Computed values

Within BLYP, LiTiNO (Pmmn) (remark: doubtful) is found to have a hole effective mass (harmonic mean over directions) of 0.375 m0.

BaSrAuAs (F-43m, #216) was studied in WC, where its hole effective mass (harmonic mean over directions) equals 0.241 m0.